Simulation summary

Compound  Case  Theory  e²Qq/h (¹⁴N) [MHz]  Voronoi atomic spin population ρ [electrons]
2H-AlN  defect pair of nitrogen-site carbon and aluminum-site gallium (C_N–Ga_Al), charge 0, spin 1/2, about C1 symmetry, nucleus: N with 4 Al at 1.89 to 1.91 Å, 3.02 Å from the atom with the most spin  r2SCAN on HSE06 geometries  -0.16  0.042